DFT results

rev-vdW-DF2 predicts that Ga2PAs in Ima2, #46 (remark: doubtful: it includes the strain energy of another functional's geometry) has a ΔE relative to the P-4m2 configuration of 1.112 meV/atom.
GGA-PBE gives aluminum gallium phosphide (AlGaP2) in Ima2, #46 a ΔE relative to the P-4m2 configuration of -0.342 meV/atom.
PET-OMat-S (machine-learned potential) gives Mg2SSe in R3m, #160 a ΔE relative to the P-4m2 configuration of 2.537 meV/atom.